{"compound": "Cs2Cd2OSe2", "space_group": "C2/m", "system": "(010) surface, 6.5 Å film", "method": "HSE06", "calculated direct gap Eg,dir [eV]": 2.537}
{"compound": "rhombohedral Ca2NH", "space_group": "R-3m", "system": "(11-20) face, 3.5-Å-thick slab", "method": "GW (G₀W₀@r2SCAN)", "calculated direct gap Eg,dir [eV]": 2.505}
{"compound": "rhombohedral Ga3AlAs3Sb", "space_group": "R3m", "system": "(11-20) face, 4.1-Å-thick slab", "method": "HSEsol", "calculated direct gap Eg,dir [eV]": 2.244}
{"compound": "hexagonal LiBaP", "space_group": "P6_3/mmc", "system": "(11-20) face, 11.2-Å-thick slab", "method": "r2SCAN", "calculated direct gap Eg,dir [eV]": 1.050}
{"compound": "BeHgS2", "space_group": "R3m", "system": "(11-20) surface, 9.3 Å film", "method": "HSE06", "calculated direct gap Eg,dir [eV]": 2.414}
{"compound": "monoclinic K2PdF4", "space_group": "C2/m", "system": "(110) face, 15.0-Å-thick slab", "method": "MS1", "calculated direct gap Eg,dir [eV]": 2.568}
{"compound": "Cs3K2AuAs2", "space_group": "R-3m", "system": "(11-20) surface, 8.9 Å film", "method": "HISS", "calculated direct gap Eg,dir [eV]": 0.633}
{"compound": "tetragonal Na2InGaSe4", "space_group": "I-4", "system": "(100) face, 10.1-Å-thick slab", "method": "HSEsol", "calculated direct gap Eg,dir [eV]": 2.455}